Simulation summary

Li2MgSi (P-43m) (at 300 K) was studied in r²SCAN, where its median free path (heat carriers) equals 14 nm, its median speed (heat carriers) equals 4.7 km/s and its median lifetime (heat carriers) equals 3.2 ps.
Within r2SCAN+rVV10, In3AlAs4 (P-43m) is found to have a highest mode slope of 7.8 cm-1/GPa, a highest mode Gruneisen parameter of 1.50, a least Gruneisen parameter of modes from 50 cm-1 of -2.3 and a bulk modulus of 64 GPa.
Within r²SCAN, CsSmO2 (P63/mmc) is found to have an electron Frohlich coupling of 2.38, an electron polaron binding of 132 meV, an electron polaron mass of 0.85 m_e, a hole Frohlich coupling of 4.45, a hole polaron binding of 258 meV and a mean longitudinal polar phonon of 54 meV.
TaS4 (C2/c) (at a temperature of 300 K) was studied in r2SCAN+rVV10, where its cubic forces at classical thermal displacements percent of harmonic equals 16, its four phonon percent of heat carrying phonons scattering equals 12 and its tunnelling percent of conductivity equals 2.
Within r²SCAN, CsRb2SiF7 (P4/mbm) is found to have a static dielectric constant of 6.5.
BaSrZnAs2 (Cmc21) was studied in r2SCAN+rVV10, where its calculated non-polar reference's band gap equals 0.57 eV.
Within r²SCAN, BaIr2B2 (I4/mmm) (remark: without LO-TO splitting) is found to have a highest zone-center phonon of 584 cm⁻¹.
MgCd4Te5 (I-4m2) was studied in HSE06+SOC, where its undoped carriers of each sign (900 K) equals 1.1e+15 per cm³.
Within r²SCAN, lanthanum fluorosulfide (P63/mmc) is found to have a mean longitudinal polar phonon of 40 meV.
BeCdSn2P4 (I-4) was studied in r²SCAN, where its strongest Raman line equals 291 cm-1, its strongest Raman line percent of area equals 36, its strongest Raman line efficiency equals 9300 ×10⁻⁹ per cm per sr, its total Raman efficiency equals 26000 ×10⁻⁹ per cm per sr and its mean electronic permittivity equals 10.34.
Ca3Sn2O7 (Cmc21) was studied in r²SCAN, where its refractive indices for light polarised (along a) equals 1.922, its refractive indices for light polarised (along b) equals 1.939 and its refractive indices for light polarised (along c) equals 1.938.
Sr3PbF8 (I4/mmm) was studied in r²SCAN, where its highest phonon frequency equals 374 cm-1, its highest longitudinal phonon frequency at gamma equals 374 cm-1, its mean phonon frequency equals 201 cm-1, its Debye temperature of the mean phonon frequency equals 386 K, its widest phonon gap equals 14 cm-1 and its zero point energy equals 37.4 meV/atom.
Pt3In2 (P63/mmc) (at 600 K) was studied in r²SCAN (remark: metallic, and in good metals electrons carry most of the heat; the lattice part leaves out scattering by electrons, so may be too high), where its lattice thermal conductivity equals 1.3 W/(m K), its isotopically pure lattice thermal conductivity equals 1.3 W/(m K), its lattice thermal conductivity in 100 nm grains equals 1.1 W/(m K), its lattice thermal diffusivity equals 0.58 mm²/s, its isochoric heat capacity equals 2.18 MJ/(m³ K) and its heat capacity weighted anharmonic linewidth percent of frequency equals 6.1.
Within r2SCAN+rVV10, BaSrMgP2 (Cmc21) (at 600 K) is found to have a lattice thermal conductivity within one 100 nm grain (a) of 1.7 W/(m K), a lattice thermal conductivity within one 100 nm grain (b) of 0.87 W/(m K) and a lattice thermal conductivity within one 100 nm grain (c) of 1.2 W/(m K).
CuMgO2 (Cmme) was studied in r²SCAN, where its volume equals 9.4 Å³ per atom.
Within r²SCAN, SrRu2Ge2 (I4/mmm) is found to have an electron phonon coupling lambda of 0.21, a three lowest branches share of lambda of 43 %, a superconducting temperature of 0.00 K, a superconducting temperature anisotropic of 0.00 K, a Sommerfeld coefficient with phonon enhancement of 5.2 mJ/(K² mol of formula units) and a states of both spins at Fermi level of 0.37 per eV per atom.
Electrons in Y(NH3)(BH4)3 (Cmc21) was studied in r2SCAN+SOC, where its highest power factor over relaxation time (300 K) equals 9.5 ×10¹⁰ W/(m K² s), its highest power factor over relaxation time (600 K) equals 19 ×10¹⁰ W/(m K² s) and its highest power factor over relaxation time (900 K) equals 27 ×10¹⁰ W/(m K² s).
Within r²SCAN, CePt3Al2 (P6/mmm) is found to have a formation energy of -1.16 eV per atom.
Tb2OSeF2 (P63/m) (at 300 K) was studied in r²SCAN, where its median free path (heat carriers) equals 24 nm, its median speed (heat carriers) equals 2.2 km/s and its median lifetime (heat carriers) equals 12 ps.
double perovskite Sr2CdTeO6 was studied in r²SCAN, where its highest polar longitudinal frequency equals 716 cm-1.
Within r2SCAN+SOC, hole carriers in ZnGaAlTe2Se2 (P1) is found to have a Seebeck coefficient at 300 K (doping 1e+18 per cm³) of 451 μV/K, a Seebeck coefficient at 300 K (doping 1e+19 per cm³) of 261 μV/K, a Seebeck coefficient at 300 K (doping 1e+20 per cm³) of 112 μV/K and a Seebeck coefficient at 300 K (doping 1e+21 per cm³) of 52 μV/K.
Within r²SCAN, SrCuScSe2S (Cmcm) is found to have an energy above hull of 0.0 meV/atom, a cohesive energy of 4.71 eV/atom and a density of 4.95 g/cm³.
Within r2SCAN+rVV10, RbFe2Se3 (Cmcm) (at a temperature of 300 K) is found to have a lattice thermal conductivity (a) of 0.61 W/(m K), a lattice thermal conductivity (b) of 0.44 W/(m K) and a lattice thermal conductivity (c) of 2.4 W/(m K).
Tl2HgSnSe4 (I-42m) was studied in r2SCAN+rVV10 and r2SCAN, where its elastic constant (C11) equals 47.6 GPa, its elastic constant (C12) equals 20.3 GPa, its elastic constant (C13) equals 19.1 GPa, its elastic constant (C33) equals 72.6 GPa, its elastic constant (C44) equals 12.9 GPa and its elastic constant (C66) equals 12.9 GPa.